DFT results

CoZr3As2 (space group Pnma) was studied in r2SCAN, where its volume equals 18 Å³/atom. Within r2SCAN+U, Cr2Mn6Ca7SrO23 (space group P1) is found to have a volume of 11 Å³/atom. Within r2SCAN+rVV10, HoSm2Rb3Te6 (space group C2/m) is found to have a volume of 37 Å³/atom. Within r2SCAN+U, NaZnVF6 (space group P-31c) is found to have a volume of 13 Å³/atom. LiTlFeBr4 (space group I-4) was studied in r2SCAN+U+rVV10, where its volume equals 31 Å³/atom. Within r2SCAN, InZnP (space group R-3m) is found to have a volume of 21 Å³/atom. WLuO4Cl (space group C2/m) was studied in r2SCAN, where its volume equals 17 Å³/atom. Within r2SCAN, NaHoWO4(SeO4) (space group I-4) is found to have a volume of 12 Å³/atom.